Simulation summary

With DFT (PBEsol), we obtain for a sheet of Bi2InSbTe6 (remark: doubtful) an electron affinity (EA) of 4.63 eV.